hybrid DFT (HSE06) predicts that tetragonal SnRb2BrCl5 (I4mm) has an energy of mixing from Rb2SnBr6 and Rb2SnCl6 in the Fm-3m structure of 2.639 meV/atom.